DFT results

crystal  symmetry  system  theory  remark  result
Al₂GeSe  I4̄2d  (110)-oriented surface, 4.1 Å film  DFT-LDA  -  electron affinity χ 4.07 eV
TaRh2  Cmmm  (010) surface, 11.9 Å film  HSE  -  computed band gap 0.00 eV
double perovskite In₂MnNiO₆  -  (010)-oriented surface, 5.3 Å film  PBEsol+U  doubtful: it includes the strain energy of another functional's geometry  surface energy σ 1.60 J/m^2
FNaNiO₄S  C2/c  neutral V_Na, 32-atom cell, from the pure elements  r²SCAN+rVV10  not the ground state; doubtful: it includes the strain energy of another functional's geometry  energy of formation 4.97 eV
AgCuHf₂  P4mm  (110)-oriented surface, 7.0 Å film  r²SCAN+SOC  doubtful: it includes the strain energy of another functional's geometry  surface energy σ 1.88 J/m^2
U2N2Te  I4/mmm  (101) surface, 11.0 Å film  r²SCAN  -  surface energy σ 1.03 J/m^2
Mg₂O₄Zr  Fd3̄m  neutral V_Mg, 28-atom cell, from the pure elements  r²SCAN  -  energy of formation 9.83 eV
Mg2CuAl  P4mm  -  HSE  -  electronic density of states near the Fermi level (within about 0.4 eV) 0.268 states/eV per atom
Al₂As₃Ga  Pmn2₁  (100)-oriented surface, 6.0 Å film  GGA-PBEsol  -  electron affinity χ 5.06 eV
Ba3Y2O6  I4/mmm  (101) surface, 12.8 Å film  HSE  -  ionization energy 4.81 eV
FeGa  R-3m  -  HSE12s  doubtful: the run may have ended in a false, metastable or unconverged electronic or spin state  electronic density of states near the Fermi level (within about 0.4 eV) 0.292 states/eV per atom; degree of spin polarisation around EF -26.82 %; largest single-site spin moment (m_max) 3.030 Bohr magnetons
Al2S2Se  I41md  neutral S-on-Se antisite, 40-atom cell  HSE  -  average outward relaxation of the first-neighbor shell around the defect -0.033 Å; max. displacement of host atoms 0.043 Å
Al₂Co₃Nb  P4/mmm  (101)-oriented surface, 10.6 Å film  HSE  -  computed band gap 0.00 eV
Cu3Au-type Ir₃Nb  -  Pd_Ir, 1 in 24  PET-MAD-S 1.6 (machine-learned potential)  -  ΔE_sub 0.53 eV
Na2PdH4  I4/mmm  (101) surface, 12.3 Å film  HSE  -  computed band gap 3.74 eV
HfTiC2  -  (100) film, about 10 Å thick ({110} on the underlying cubic axes), with Cr for the outermost Ti  HSE  -  E_vac − EF 3.87 eV
IrMo₂Rh  Pmm2  -  DFT-LDA  -  electronic density of states near the Fermi level (within about 0.4 eV) 0.766 states/eV per atom
GeMgO₆Sc₂  R3  -  mTASK  -  computed widest band gap in the vicinity of the Fermi level 6.373 eV; computed energy separation between the highest filled and lowest empty states 6.373 eV
Pd2Ag7  P-62m  Cd substituting for Ag (13-fold site), 1 in 21  r²SCAN  -  lattice parameter a 7.866 Å; unit-cell parameter c 2.850 Å; ⟨d⟩ from the doped site to its 13 NNs 2.940 Å; volume change per atom 0.517 %
Co₂Nb₂Rh  P4/mbm  (100)-oriented surface, 6.7 Å film  HSE  -  computed band gap 0.00 eV
Nb14WPt  Cmmm  neutral Nb vacancy (site 3 of 6), 32-atom cell  r²SCAN  -  electronic density of states near the Fermi level (within about 0.4 eV) 1.001 states/eV per atom
Ag₂BaInSe₄  I4̄2m  neutral V_Ba, 32-atom cell, from the pure elements  mBEEF  doubtful: it includes the strain energy of another functional's geometry  energy of formation 6.27 eV
Ni₃PtZn₄  Pmmm  neutral Hᵢ, 32-atom cell, from the pure elements  MACE-MPA-0 (machine-learned potential)  -  energy of formation 0.29 eV
Pd2AuSe3  P-3m1  Bi substituting for Au, 1 in 6  r²SCAN  -  electronic density of states near the Fermi level (within about 0.4 eV) 0.239 states/eV per atom
NNbTa  P2₁/m  -  PET-OMAD-S (machine-learned potential)  -  ΔEf -0.97 eV per atom
Mo₂SSeTe₂  Pm  neutral Cuᵢ, 36-atom cell, from the pure elements  r²SCAN+rVV10  -  energy of formation 1.22 eV
Co₂GaGe  Fm3̄m  (110)-oriented surface, 4.0 Å film  r²SCAN  doubtful: it includes the strain energy of another functional's geometry  surface energy σ 1.20 J/m^2
GaInNa₂Se₄  I4̄  (100)-oriented surface, 6.7 Å film  HSE  -  computed band gap 2.11 eV
MoFe4  I4/mmm  (101) surface, 8.4 Å film  WC  doubtful: it includes the strain energy of another functional's geometry  surface energy σ 3.19 J/m^2
Au₇Zn  Fm3̄m  Ag_Zn, 1 in 4  SCAN+rVV10  doubtful: it includes the strain energy of another functional's geometry  ΔE_sub 0.27 eV
CaPtGeSi2  I4mm  (100) surface, 10.7 Å film  r²SCAN  -  computed band gap 0.00 eV
Rb2ReI6  Fm-3m  (111) surface, 19.4 Å film  TASK  not the ground state  net spin moment 0.33 μB per atom